First-principles data

## Ga<sub>7</sub>Sb<sub>3</sub>As<sub>4</sub> in R3m
MACE-MPA-0 (machine-learned potential) results
elastic modulus C<sub>44</sub>: 23.25 GPa
VRH Poisson's ratio: 0.285
empirical-model Hv: 3.900 GPa
longitudinal wave velocity of the polycrystalline aggregate: 4.065 km/s
S-wave velocity of the polycrystalline material: 2.228 km/s
elastic Debye temperature θ<sub>D</sub>: 248.7 K

## CoPdSi<sub>4</sub> in P4/mmm
PET-OMat-S (machine-learned potential) results
elastic modulus C<sub>44</sub>: 47.98 GPa
VRH Poisson's ratio: 0.354
longitudinal wave velocity of the polycrystalline aggregate: 5.952 km/s
S-wave velocity of the polycrystalline material: 2.833 km/s
elastic Debye temperature θ<sub>D</sub>: 390.4 K

## Hf<sub>3</sub>V<sub>3</sub>GeSi<sub>2</sub> in P-62m
PET-OMat-S (machine-learned potential) results
elastic modulus C<sub>44</sub>: 109.8 GPa
VRH Poisson's ratio: 0.292
longitudinal wave velocity of the polycrystalline aggregate: 5.370 km/s
S-wave velocity of the polycrystalline material: 2.911 km/s
elastic Debye temperature θ<sub>D</sub>: 381.2 K

## MgCoIr2B in P4/mmm
PET-OMat-S (machine-learned potential) results
elastic modulus C<sub>44</sub>: 61.57 GPa
VRH Poisson's ratio: 0.263
longitudinal wave velocity of the polycrystalline aggregate: 5.079 km/s
S-wave velocity of the polycrystalline material: 2.881 km/s
elastic Debye temperature θ<sub>D</sub>: 403.7 K